Calculated properties

optB86b-vdW on r2SCAN geometries predicts that platinum diffusion via vacancies in tetragonal Ru<sub>2</sub>Al<sub>3</sub> (I4/mmm) (Ru-site substitutional–vacancy pair, vacancy also on the Ru site) (remark: not checked against measurements) has a solute–vacancy binding energy (positive = attractive) of 0.18 eV. LDA predicts that a SnSSe/ZrSe<sub>2</sub> van der Waals bilayer sliding from AbC AbC to AbC BcA stacking, upper SnSSe layer with S facing ZrSe<sub>2</sub>, Se facing vacuum and Sn in between (site order bottom to top, uppercase = anion, coherently strained layers) (remark: not checked against measurements; rough, as the gap is nearly or fully closed) has a change in the electrostatic potential rise from the vacuum below to the vacuum above of -17.5 mV, a switchable out-of-plane polarization P_2D (half the absolute change in dipole per area) of 0.078 pC/m, a ΔE<sub>slide</sub> out of AbC AbC stacking of 43.75 meV per unit cell, a sliding barrier per area out of AbC AbC stacking of 3.685 meV Å⁻², an interlayer slip barrier from AbC BcA stacking of 4.34 meV per unit cell and a peak interlayer shear stress out of AbC AbC stacking of 676 MPa. HSE06 predicts that the Cu<sub>i</sub>–La<sub>Hf</sub> complex in monoclinic HfO<sub>2</sub> (M<sub>tot</sub> = 0 μ_B at q = +2, M<sub>tot</sub> = 1 μ_B at q = +1, metastable state at q = +1) (remark: the host also self-traps holes; such energies were too low in their lab check) has a vertical photoionization energy for hole emission from charge state +2 of 2.09 eV. HSE06 gives Ca on Ga's site next to a vacancy of O in β-Ga2O3 (C2/m) (charge +2, spin 1/2, on the Ga site with 4 O at a mean 1.84 Å and the O site with 3 Ga at a mean 1.91 Å, about C1 symmetry, nucleus: O with 3 Ga at 1.86 to 1.90 Å, 2.89 Å from the atom with the most spin) a p-orbital spin population in the atom's PAW sphere of 0.024 electrons. HSE06 on r2SCAN geometries predicts that an O atom (bonded to 4 In; 3.90 Å from the defect) at interstitial H (charge +1; as a hydroxyl; nearest metals In at 2.7 Å, Zn at 2.7 Å, In at 2.8 Å, In at 2.9 Å and In at 3.2 Å) in a-InZnO (In:Zn = 5:1) (remark: such values missed their lab check; a learned potential made the glass; includes a lasting rearrangement of the glass) has a ¹⁷O quadrupole coupling C_Q (eQV_zz/h) of -2.11 MHz. PBEsol ΔSCF on HSE06 geometries gives a Si atom (bonded to 4 O at 1.66 to 1.79 Å and 1 N at 1.71 Å; bonded to the added O; 0.2 Å into the amorphous SiO2 from the interface) at interstitial O (charge -2; 0.8 Å into the amorphous SiO2 from the interface) in a stack of SiO<sub>2</sub>-covered Si<sub>3</sub>N<sub>4</sub> (remark: atoms' shifts narrowly missed their lab check; one small model of the interface; atoms move off their sites; the frozen core made Si's shifts 12% too large in test molecules; includes this model's interface dipole) a Si 2p core-level shift with respect to the mean binding energy in the interior of a-Si<sub>3</sub>N<sub>4</sub> without the defect of -1.31 eV, an initial-state part of ΔE<sub>B</sub>(Si 2p) w.r.t. the mean E<sub>B</sub> of interior sites in amorphous Si<sub>3</sub>N<sub>4</sub> with the defect absent of -1.79 eV and a Si 2p binding energy shift arising from final-state effects, relative to the average line inside the amorphous Si<sub>3</sub>N<sub>4</sub> in the absence of the defect of 0.48 eV. PBEsol on HSE06 geometries predicts that Au on Si's site in 4H-SiC (P63mc) (4H polytype, charge -2, spin 1/2, on the hexagonal site of Si, about Cs symmetry, nucleus: Au with 4 C at 2.14 to 2.17 Å, part of the defect and with the most spin) has a net spin within the atom's Voronoi cell of 0.224 electrons. PBE0-D3(BJ)//ωB97X-D3(BJ) gives the gas-phase dissociative ionization e⁻ + VPhCl3 → VPhCl2 + Cl⁺ + 2 e⁻ (remark: not checked against measurements) a reaction threshold energy from thermochemistry at 0 K of 16.34 eV. LAK ΔSCF on r2SCAN geometries gives an In atom (with a share of the trapped electrons; neighbours O at 2.10, 2.10 and 2.14 Å; nearest metal Ga at 2.54 Å; 4.96 Å from the defect) at interstitial H (charge -1; as a hydroxyl; nearest metals Ga at 2.4 Å, Ga at 2.4 Å, Ga at 2.5 Å, In at 2.6 Å and Ga at 3.1 Å) in a-InGaO (In:Ga = 1:2) (remark: not checked against measurements; a learned potential made the glass; metals trap two of the electrons, and in HSE06 such forms are almost never as stable as charge +1; includes a lasting rearrangement of the glass; without the cell's charged background, about 0.2 eV higher per unit of positive charge) an In 3d core-level binding energy shift relative to the In average in the defect-free film of -0.39 eV. r²SCAN gives diamond-structure Ge (Fd-3m) in which Ti replaces 0.781% of the atoms (N_Ti = 3.4×10²⁰ cm⁻³) (periodic charge-neutral doping, pristine r2SCAN lattice constants, SOC not included, using the L-valley conduction band edge) (remark: the same calculation in HSE06 missed its lab check; other states lie between the host-like edges; the band edge that is followed isn't the host's outermost in this method) a theoretical doping-induced change in the separation of the host-like conduction and valence band edges of 0.110 eV. rev-vdW-DF2 gives the band of the N-C stretch of CH2 bonded to C and N (mixed with the C-C stretch of CH3 bonded to C; the lower in wavenumber of 2 such; one mode per cell) at the reacting site after the step O-H* + Hf(NEtMe)4 → O-Hf(NEtMe)3* + HNEtMe on alpha-cristobalite SiO<sub>2</sub> (101) surface carrying 4.9 × 10¹⁴ single silanols/cm² (in-plane cell area of 1.6 nm²) (remark: such values missed their lab check in r2SCAN+rVV10; the product may have lower forms) a wave number (harmonic) of 840 cm⁻¹. r2SCAN + T-matrix and Boltzmann transport gives Co on In's site in bixbyite In2O3 (Ia-3) (S6-symmetric In site, charge +1, 1 unpaired electron, no free-carrier scattering, 1e20 defects/cm³) (remark: this method missed its lab check on dopants that give free carriers; the defect's scattering is probably a little low; leaves out scattering by the defect's spin or reorientation; the change in the bonds probably reaches beyond the atoms calculated) a reduction in lattice thermal conductivity at room temperature of 6.4 % and a 1/κ<sub>defective</sub> − 1/κ<sub>pristine</sub> at room temperature of 5.1 m K/kW. r2SCAN+rVV10 predicts that polar o-HfO<sub>2</sub> with 3.12% of the cations replaced by Be and 1.56% of the O sites left vacant as compensation (film orientation (111), -2% biaxial strain, Hf<sub>31</sub>BeO<sub>63</sub> simulation cell, one quasi-random structure) (remark: not checked against measurements) has an a-axis lattice constant of 5.189 angstrom, a lattice parameter b of 4.993 angstrom and a lattice constant c of 4.989 angstrom. LAK ΔSCF on r2SCAN geometries predicts that a Zn atom (neighbours O at 1.83, 1.86 and 1.95 Å; nearest metal Zn at 2.95 Å; 2.75 Å from the defect) at interstitial H (charge +1; as a hydroxyl; nearest metals Zn at 2.2 Å, Zn at 2.3 Å, Zn at 2.5 Å, Zn at 2.8 Å and Zn at 2.9 Å) in a-InZnO (In:Zn = 1:5) (remark: not checked against measurements; a learned potential made the glass; without the cell's charged background, about 0.2 eV higher per unit of positive charge) has a Zn 2p core-level binding energy shift relative to the Zn average in the defect-free film of 0.87 eV. transition-state theory on r2SCAN+rVV10 gives the reaction H* + H* → H2(g) (recombinative desorption) at facing atoms of two dimer rows (Ge-H and Ge-H) on otherwise unpassivated Ge(001)-(2×1) (A = 2.56 nm² per surface cell) (remark: this method missed its lab check on barriers) a log10 of k in 1/s for the activated step at a temperature of 300 °C of -1.9, a log10 of k in 1/s for the activated step at a temperature of 400 °C of 0.4 and a log10 of k in 1/s for the activated step at a temperature of 500 °C of 2.2. rev-vdW-DF2 predicts that AlH2(iPr-amd) adsorbed on Al/Cu-terminated θ-CuAl2(101) (iPr-amd: N,N'-diisopropylacetamidinate) (remark: this method missed its lab check) has an adsorption energy E<sub>ads</sub> (negative = bound) of -1.36 eV and an energy of formation from Al(s), CH<sub>4</sub>(g), NH<sub>3</sub>(g) and H<sub>2</sub>(g) of 4.86 eV. HSE06 on r2SCAN geometries gives an In atom (neighbours O at 2.12, 2.17, 2.18 and 2.20 Å; H at 1.86 Å; nearest metal Zn at 3.17 Å; 1.86 Å from the defect) at an O vacancy with one H 2.0 Å away (charge -1; as H on metal; the missing O was bonded to 1 In, 1 Ga and 1 Zn; the metals nearest to the vacant site are Zn at 1.6 Å, Ga at 1.7 Å, In at 2.3 Å, Zn at 3.4 Å and In at 3.4 Å) in amorphous In-Ga-Zn oxide (In:Ga:Zn = 5:1:6) (remark: such values missed their lab check, which had only other elements; a learned potential made the glass; it may ionize in a larger cell; metals trap two of the electrons, and in HSE06 such forms are almost never as stable as charge +1) a QCC C_Q for In-115 of 171 MHz and an EFG asymmetry parameter η of 0.79. r2SCAN+rVV10 gives a shorted capacitor of polar (Pca21) Hf0.5Zr0.5O2 (001) between RuAl(110) electrodes (8 cation planes thick, ordered alloy, CsCl-type RuAl strained to fit the film, abrupt single-domain model, polarization counted from cubic fluorite, with 1/2 N added for each outermost cation at its top interface, polarized away from the top interface, at the interface that the polarization points away from) (remark: not checked against measurements) a distance between the film's outermost cation plane and the first electrode plane of 2.83 angstrom, an intralayer buckling of the electrode's 1st layer of 0.63 angstrom, a QTAIM charge per unit area on the closer half of the electrode of 9.87 e/nm², an average Bader charge of the film's outermost N atoms of -1.66 e, an average Bader charge of the film's outermost O atoms of -1.39 e and a z(outermost N) − z(outermost cations) in the film (z pointing outward) of 1.75 angstrom. HSE06 ΔSCF on r2SCAN geometries predicts that a Zn atom (neighbours O at 1.93, 1.94 and 2.01 Å; H at 1.68 Å; nearest metal Zn at 3.03 Å; 1.68 Å from the defect) at an O vacancy holding one H (charge +1; as H on metal; the missing O was bonded to 2 In and 2 Zn; nearest metals Zn at 1.9 Å, Zn at 1.9 Å, In at 2.1 Å, In at 2.5 Å and Zn at 3.7 Å) in amorphous oxide with a metal composition of In:Ga:Zn = 3:1:1 (remark: not checked against measurements; a learned potential made the glass; without the cell's charged background, about 0.2 eV higher per unit of positive charge) has a Zn 2p core-level binding energy shift relative to the Zn average in the defect-free film of 0.17 eV. harmonic transition-state theory on optB88-vdW//rev-vdW-DF2 predicts that the reaction Ru(cyclo[CCHCHCHCHCH])(tmm)* → Ru(tmm)* + cyclo[CCHCHCHCHCH]* on Ru(0001) (tmm: trimethylenemethane) (remark: the same calculation in rev-vdW-DF2 missed its lab check on barriers; an adsorbate's ring lies on the surface, and has nearly left its metal) has a log10(k<sub>1</sub>/s⁻¹), forward step, T = 200 °C of 4.5, a log10(k<sub>1</sub>/s⁻¹), forward step, T = 300 °C of 6.0 and a log10(k<sub>1</sub>/s⁻¹), forward step, T = 400 °C of 7.0. r²SCAN gives a Zn atom (bonded to 4 O; 3.86 Å from the defect) at an O vacancy holding one H (charge -1; as H on metal; the missing O was bonded to 2 Ga and 2 Zn; nearest metals Zn at 1.8 Å, Zn at 2.2 Å, Ga at 2.7 Å, Ga at 3.1 Å and Ga at 3.4 Å) in amorphous oxide with a metal composition of In:Ga:Zn = 1:3:6 (remark: not checked against measurements; a learned potential made the glass; it may ionize in a larger cell; metals trap two of the electrons, and in HSE06 such forms are almost never as stable as charge +1; without the cell's charged background, about 0.2 eV higher per unit of positive charge; with the core hole its sign may differ) an initial-state Zn 1s binding energy relative to the average for zinc in the defect-free film of 0.28 eV and an initial-state Zn 1s core-level binding energy shift relative to the same atom in the defect-free structure of 0.05 eV. HSE06 ΔSCF on r2SCAN geometries gives a Zn atom (with a share of the trapped electrons; neighbours O at 2.01, 2.04 and 2.04 Å; nearest metal Zn at 2.45 Å; 1.74 Å from the defect) at an O vacancy holding one H (charge -1; as H on metal; the missing O was bonded to 4 Zn; nearest metals Zn at 1.7 Å, Zn at 1.7 Å, Zn at 1.9 Å, Zn at 2.3 Å and Zn at 3.2 Å) in amorphous In-Zn oxide (In:Zn = 1:2) (remark: not checked against measurements; a learned potential made the glass; it may ionize in a larger cell; metals trap two of the electrons, and in HSE06 such forms are almost never as stable as charge +1; without the cell's charged background, about 0.2 eV higher per unit of positive charge) a Zn 2p core-level binding energy shift relative to the Zn average in the defect-free film of -0.13 eV. RPBE on rescaled r2SCAN geometries predicts that a free-standing 0.71 nm thick (10-10) film of Ta2N (P-3m1) (8 atomic layers, both faces Ta-terminated and cut 0.89 Å above the next Ta layer) (remark: functionals differ widely on its moments) has a largest local magnetic moment on any atom of 0.00 Bohr magnetons. TASK on r2SCAN+rVV10 geometries predicts that a shorted capacitor of polar (Pca21) Hf0.5Zr0.5O2 (111) between Rh(111) electrodes (6 cation planes thick, ordered alloy, fcc Rh strained to fit the film, abrupt single-domain model, polarization counted from cubic fluorite, with 1/2 O removed and 1/2 F added for each outermost cation at its top interface, polarized toward the top interface) (remark: the same calculation in HSE06 missed its lab check) has an n-type Schottky barrier with polarisation pointing away from the interface of 2.42 eV, an electron barrier height for polarization directed toward the interface of 2.38 eV, a p-type SBH (polarization away from the interface) of 2.88 eV and a φ<sub>Bp</sub> at the interface where P points from the film into the electrode of 2.92 eV.